r2SCAN+rVV10 with HSE06 band edges run on monolayer GaTe on Hf(0001) (remark: the sheet didn't stay whole; this method failed a lab check: a barrier's change between two contacts, against spectra) finished: electron barrier = 0.73 eV, hole barrier = 1.392 eV
r2SCAN+rVV10 with HSE06 band edges run on hexagonal La (0001)/YOF (0001) interface (remark: this method failed a lab check: a barrier's change between two metals on one substrate) finished: electron barrier = 1.48 eV, hole barrier = 5.18 eV